r2SCAN meta-GGA gives a SnBaO3(110) slab (Pm-3m, cubic) (cubic perovskite structure, 17.5 Å slab, relaxed in the 1×1 cell, a cut that shares one atomic plane's atoms between the two sides, with O outermost on both sides, for the O atom 2.43 Å below the outermost atom) (remark: may depend on the slab's thickness) a vertical shift from the bulk lattice site (positive towards the vacuum) of 0.21 Å, an in-plane shift Δr_∥ from the bulk lattice site of 0.17 Å, a partial charge from Bader analysis of -1.35 e and a d_min(O-Sn) of 2.052 Å. r2SCAN meta-GGA gives a SnCu3(100) slab (Pmmn, orthorhombic) (D0a structure, axes b < c < a, 16.4 Å slab, relaxed in the 1×1 cell, cut between atomic planes 1.35 Å apart, with Cu and Sn outermost on one side and Cu on the other, on the side cut with Cu outermost, for the Cu atom 1.11 Å below the outermost atom) a vertical shift from the bulk lattice site (positive towards the vacuum) of -0.01 Å, an in-plane shift Δr_∥ from the bulk lattice site of 0.22 Å, a partial charge from Bader analysis of -0.08 e and a minimum Cu-Cu distance of 2.409 Å. r2SCAN meta-GGA predicts that a Pb(100) slab (Fm-3m, cubic) (17.5 Å slab, relaxed in the 1×1 cell, cut between atomic planes 2.50 Å apart, for the outermost Pb atom) has a vertical shift from the bulk lattice site (positive towards the vacuum) of -0.09 Å, an in-plane shift Δr_∥ from the bulk lattice site of 0.00 Å, a partial charge from Bader analysis of 0.01 e and a minimum Pb-Pb distance of 3.398 Å. r2SCAN meta-GGA gives an Al3Ti(101) slab (I4/mmm, tetragonal) (D022 structure, 17.4 Å slab, relaxed in the 1×1 cell, cut between atomic planes 0.87 Å apart, with Al outermost on both sides, on one of the slab's two faces, for the Ti atom 1.56 Å below the outermost atom) (remark: r2SCAN probably overstates the clean faces' magnetism) a vertical shift from the bulk lattice site (positive towards the vacuum) of 0.04 Å, an in-plane shift Δr_∥ from the bulk lattice site of 0.01 Å, a partial charge from Bader analysis of 0.87 e, a d_min(Ti-Al) of 2.723 Å and an atomic magnetic moment of 0.01 μB. DFT (PBEsol) gives the step running along the [010] direction on the (100) facet of Ni (Fm-3m, cubic) (unreconstructed, one layer high, from the vicinal (501) surface with terraces 8.7 Å wide, for the Ni atom with 11 neighbours within 2.94 Å) a displacement u_⊥ from the bulk lattice site (normal to the vicinal plane, positive outwards) of 0.04 Å, a mean bond-length relaxation (d − d_bulk)/d_bulk of -0.5 %, a centre of the occupied d band (ε_d − E_F) of -2.05 eV and an atomic magnetic moment of 0.65 μB. r2SCAN meta-GGA gives a CdSe(100) slab (F-43m, cubic) (18.4 Å slab, relaxed in the 1×1 cell, cut between atomic planes 1.53 Å apart, with Se outermost on one side and Cd on the other, on the side cut with Cd outermost, for the Cd atom 2.09 Å below the outermost atom) (remark: may depend on the slab's thickness) a vertical shift from the bulk lattice site (positive towards the vacuum) of 0.05 Å, an in-plane shift Δr_∥ from the bulk lattice site of 0.06 Å, a partial charge from Bader analysis of 0.72 e, a d_min(Cd-Se) of 2.65 Å and an atomic magnetic moment of 0.00 μB. r2SCAN meta-GGA gives an AlSb(111) slab (F-43m, cubic) (21.4 Å slab, relaxed in the 1×1 cell, cut between atomic planes 2.67 Å apart, with Al outermost on one side and Sb on the other, on the side cut with Sb outermost, for the Al atom 0.79 Å below the outermost atom) (remark: the clean faces are a reconstruction, which may need heat to form; may depend on the slab's thickness) a vertical shift from the bulk lattice site (positive towards the vacuum) of 0.03 Å, an in-plane shift Δr_∥ from the bulk lattice site of 0.00 Å, a partial charge from Bader analysis of 1.73 e, a d_min(Al-Sb) of 2.642 Å and an atomic magnetic moment of 0.01 μB. DFT (PBEsol) predicts that the step along [-12-10] (that of faces tilted towards (0001)) on the (10-11) surface of Co (P63/mmc) (unreconstructed, terrace ending in a close pair of planes, one layer high, from the vicinal (10-12) surface with terraces 5.5 Å wide, lowest-energy edge termination in PBEsol, whose least coordinated atom is Co with 7 neighbours, for the Co atom with 7 neighbours within 2.92 Å) has a displacement u_⊥ from the bulk lattice site (normal to the vicinal plane, positive outwards) of -0.10 Å, a mean bond-length relaxation (d − d_bulk)/d_bulk of -2.0 %, a centre of the occupied d band (ε_d − E_F) of -2.04 eV and an atomic magnetic moment of 1.83 μB. r2SCAN meta-GGA predicts that the (011) surface of TiSi (Pnma) (FeB-type structure, axes b < c < a, 17.6 Å slab, relaxed in the 1×1 cell, cut between atomic planes 0.62 Å apart, with Si outermost on both sides, for the Ti atom 0.85 Å below the outermost atom) (remark: r2SCAN probably overstates the clean faces' magnetism) has a vertical shift from the bulk lattice site (positive towards the vacuum) of -0.09 Å, an in-plane shift Δr_∥ from the bulk lattice site of 0.05 Å, a partial charge from Bader analysis of 1.16 e, a d_min(Ti-Si) of 2.535 Å and an atomic magnetic moment of 0.43 μB. r2SCAN meta-GGA predicts that a TiSi2(100) slab (Cmcm, orthorhombic) (C49 structure, axes a < c < b, 15.9 Å slab, relaxed in the 1×1 cell, a cut that shares one atomic plane's atoms between the two sides, with 1 Ti and 1 Si per cell outermost on one side and 1 Ti and 3 Si per cell on the other, on the side cut with 1 Ti and 3 Si per cell outermost, for the Ti atom 1.24 Å below the outermost atom) (remark: r2SCAN probably overstates the clean faces' magnetism) has a vertical shift from the bulk lattice site (positive towards the vacuum) of -0.24 Å, an in-plane shift Δr_∥ from the bulk lattice site of 0.04 Å, a partial charge from Bader analysis of 1.20 e, a d_min(Ti-Si) of 2.491 Å and an atomic magnetic moment of 0.06 μB. r2SCAN meta-GGA gives a HfO2(010) slab (Pca2_1, orthorhombic) (polar orthorhombic structure, axes b < c < a, 20.1 Å slab, relaxed in the 1×1 cell, cut between atomic planes 0.71 Å apart, with O outermost on both sides, for the O atom 2.41 Å below the outermost atom) a vertical shift from the bulk lattice site (positive towards the vacuum) of -0.13 Å, an in-plane shift Δr_∥ from the bulk lattice site of 0.10 Å, a partial charge from Bader analysis of -1.31 e and a d_min(O-Hf) of 2.073 Å. r2SCAN meta-GGA gives the (110) surface of RuO2 (P42/mnm) (rutile-type structure, 15.8 Å slab, relaxed in the 1×1 cell, cut between atomic planes 0.70 Å apart, with O outermost on both sides, for the O atom 1.12 Å below the outermost atom) a vertical shift from the bulk lattice site (positive towards the vacuum) of 0.05 Å, an in-plane shift Δr_∥ from the bulk lattice site of 0.03 Å, a partial charge from Bader analysis of -0.94 e and a d_min(O-Ru) of 1.969 Å. r2SCAN meta-GGA predicts that an Al3V(100) slab (I4/mmm, tetragonal) (D022 structure, 16.8 Å slab, relaxed in the 1×1 cell, cut between atomic planes 1.87 Å apart, with V and Al outermost on both sides, for the V atom 1.97 Å below the outermost atom) (remark: r2SCAN probably overstates the clean faces' magnetism) has a vertical shift from the bulk lattice site (positive towards the vacuum) of -0.01 Å, an in-plane shift Δr_∥ from the bulk lattice site of 0.00 Å, a partial charge from Bader analysis of -0.07 e, a d_min(V-Al) of 2.636 Å and an atomic magnetic moment of 0.17 μB. r2SCAN meta-GGA predicts that a NbLiO3(10-10) slab (R3c, rhombohedral) (LiNbO3-type structure, 13.3 Å slab, relaxed in the 1×1 cell, cut between atomic planes 1.13 Å apart, with O outermost on both sides, on one of the slab's two faces, for the O atom 1.07 Å below the outermost atom) (remark: a lower magnetic state may have been missed; a lower structure may be missing; may depend on the slab's thickness) has a vertical shift from the bulk lattice site (positive towards the vacuum) of 0.15 Å, an in-plane shift Δr_∥ from the bulk lattice site of 0.63 Å, a partial charge from Bader analysis of -1.22 e and a d_min(O-Nb) of 1.929 Å. DFT (PBEsol) gives a kink in a step parallel to the [001] direction on the (110) facet of Ta (Im-3m, cubic) (unreconstructed, from the vicinal (10 5 -1) surface with kinks 8.2 Å apart and terraces 7.0 Å wide, mean over the Ta atoms with 11 neighbours within 3.41 Å) a displacement u_⊥ from the bulk lattice site (normal to the vicinal plane, positive outwards) of 0.00 Å, a mean bond-length relaxation (d − d_bulk)/d_bulk of -0.4 % and a centre of the occupied d band (ε_d − E_F) of -1.60 eV. r2SCAN meta-GGA predicts that a TiC(211) slab (Fm-3m, cubic) (15.9 Å slab, relaxed in the 1×1 cell, a cut that shares one atomic plane's atoms between the two sides, with C outermost on one side and Ti on the other, on the side cut with C outermost, for the C atom 1.31 Å below the outermost atom) (remark: may depend on the slab's thickness; r2SCAN probably overstates the clean faces' magnetism; the clean faces are a reconstruction, which may need heat to form) has a vertical shift from the bulk lattice site (positive towards the vacuum) of 0.14 Å, an in-plane shift Δr_∥ from the bulk lattice site of 0.15 Å, a partial charge from Bader analysis of -1.74 e, a d_min(C-Ti) of 2.035 Å and an atomic magnetic moment of 0.00 μB. r2SCAN meta-GGA predicts that the (111) surface of PbS (Fm-3m) (17.3 Å slab, relaxed in the 1×1 cell, cut between atomic planes 1.73 Å apart, with Pb outermost on one side and S on the other, on the side cut with S outermost, for the outermost S atom) (remark: may depend on the slab's thickness) has a vertical shift from the bulk lattice site (positive towards the vacuum) of 0.17 Å, an in-plane shift Δr_∥ from the bulk lattice site of 0.00 Å, a partial charge from Bader analysis of -0.75 e, a d_min(S-Pb) of 2.754 Å and an atomic magnetic moment of 0.13 μB. DFT (PBEsol) gives a kink in a step parallel to the [1-11] direction on the (110) facet of AlNi (Pm-3m, cubic) (unreconstructed, from the vicinal (6 5 -2) surface with kinks 8.3 Å apart and terraces 7.7 Å wide, the sort of kink that has 0.5 fewer Al atoms than the crystal and its terraces would have, mean over the Ni atoms with 10 neighbours within 2.98 Å) a displacement u_⊥ from the bulk lattice site (normal to the vicinal plane, positive outwards) of -0.12 Å, a mean bond-length relaxation (d − d_bulk)/d_bulk of -2.1 % and a centre of the occupied d band (ε_d − E_F) of -1.96 eV. r2SCAN meta-GGA predicts that a ZrB2(10-10) slab (P6/mmm, hexagonal) (AlB2-type structure, 16.5 Å slab, relaxed in the 1×1 cell, cut between atomic planes 0.91 Å apart, with B outermost on one side and Zr on the other, on the side cut with Zr outermost, for the outermost Zr atom) (remark: r2SCAN probably overstates the clean faces' magnetism) has a vertical shift from the bulk lattice site (positive towards the vacuum) of -0.06 Å, an in-plane shift Δr_∥ from the bulk lattice site of 0.00 Å, a partial charge from Bader analysis of 1.29 e and a d_min(Zr-B) of 2.493 Å. r2SCAN meta-GGA gives an AlAs(111) slab (F-43m, cubic) (19.7 Å slab, relaxed in the 1×1 cell, cut between atomic planes 2.46 Å apart, with Al outermost on one side and As on the other, on the side cut with Al outermost, for the outermost As atom) (remark: may depend on the slab's thickness) a vertical shift from the bulk lattice site (positive towards the vacuum) of 0.21 Å, an in-plane shift Δr_∥ from the bulk lattice site of 0.00 Å, a partial charge from Bader analysis of -2.06 e, a d_min(As-Al) of 2.421 Å and an atomic magnetic moment of 0.03 μB. r2SCAN meta-GGA gives a SrF2(110) slab (Fm-3m, cubic) (fluorite-type structure, 16.4 Å slab, relaxed in the 1×1 cell, cut between atomic planes 2.05 Å apart, with Sr and F outermost on both sides, for the outermost F atom) a vertical shift from the bulk lattice site (positive towards the vacuum) of -0.01 Å, an in-plane shift Δr_∥ from the bulk lattice site of 0.08 Å, a partial charge from Bader analysis of -0.86 e and a d_min(F-Sr) of 2.463 Å. r2SCAN meta-GGA gives the (001) surface of SiO2 (P41212) (α-cristobalite structure, 20.7 Å slab, relaxed in the 1×1 cell, cut between atomic planes 0.79 Å apart, with O outermost on both sides, for the O atom 0.85 Å below the outermost atom) (remark: may depend on the slab's thickness; the slab may have begun to change phase, so it may depend on the thickness) a vertical shift from the bulk lattice site (positive towards the vacuum) of 0.75 Å, an in-plane shift Δr_∥ from the bulk lattice site of 1.08 Å, a partial charge from Bader analysis of -1.62 e and a d_min(O-Si) of 1.601 Å. r2SCAN meta-GGA gives a NbP(001) slab (I4_1md, tetragonal) (NbAs-type structure, 17.2 Å slab, relaxed in the 1×1 cell, cut between atomic planes 1.91 Å apart, with Nb outermost on one side and P on the other, on the side cut with Nb outermost, for the Nb atom 0.87 Å below the outermost atom) (remark: r2SCAN probably overstates the clean faces' magnetism; the clean faces are a reconstruction, which may need heat to form) a vertical shift from the bulk lattice site (positive towards the vacuum) of -1.10 Å, an in-plane shift Δr_∥ from the bulk lattice site of 1.67 Å, a partial charge from Bader analysis of 1.10 e and a d_min(Nb-P) of 2.517 Å. r2SCAN meta-GGA gives a Sc(11-20) slab (P6_3/mmc, hexagonal) (16.7 Å slab, relaxed in the 1×1 cell, cut between atomic planes 1.67 Å apart, for the outermost Sc atom) (remark: a lower, probably false magnetic state was set aside) a vertical shift from the bulk lattice site (positive towards the vacuum) of -0.06 Å, an in-plane shift Δr_∥ from the bulk lattice site of 0.09 Å and a minimum Sc-Sc distance of 3.175 Å.